revTPSS predicts that TiWGe (P-62m, hexagonal) (remark: doubtful: it includes the strain energy of another functional's geometry) has an E_form of -0.36 eV/atom.